- RuSi (ruthenium silicide) (Pm3̄m), vacancy-mediated migration of Sb, starting from Sb on Ru's site and a vacancy of Ru, whose lowest pair has Sb moved to Si's site, rich limits set by the pure elements or spontaneous vacancies, ignoring other compounds: RPBE on r2SCAN geometries (remark: the same calculation in r2SCAN missed its lab check; may not be converged with the cell's size; an upper bound; diffusion in real samples may be far faster) activation energy of diffusion with equilibrium vacancies, Ru-rich 3.44 eV, activation energy of diffusion with equilibrium vacancies, Si-rich 2.97 eV
- ZrSi2 (Cmcm), Ru migration by the vacancy mechanism, on Zr's site, paired with a vacancy of Zr, axes c < a < b, rich limits set by the pure elements or spontaneous vacancies, ignoring other compounds: optB86b-vdW on r2SCAN geometries (remark: the same calculation in r2SCAN missed its lab check; diffusion in real samples may be far faster) activation energy of diffusion with equilibrium vacancies, Zr-rich 6.89 eV, activation energy of diffusion with equilibrium vacancies, Si-rich 4.88 eV